Q: What does r2SCAN give for Mn4Zn4Ga (space group I4/mmm)?
A: The shear modulus is 53 GPa and the Young's modulus is 133 GPa.

Task: estimate the G0W0 from r²SCAN result for Cs5ZrTiF13 (space group P3m1) (start: r²SCAN).
Answer: least direct gap by G0W0 from r2SCAN 7.42 eV and excess of the least direct gap over the band gap by G0W0 from r2SCAN 0.00 eV